When Co replacing Si at the Σ11 (113)[1-10] STGB in fluorite-structure CoSi2 (substitutional at Si, d = 1.4 Å from the GB plane, antisite coverage 1 per 0.94 nm²) is calculated with r²SCAN (remark: not checked against measurements), the bulk-to-segregation-site energy difference for the solute, substitutional in bulk CoSi2 as reference (negative = exothermic segregation) is -0.17 eV.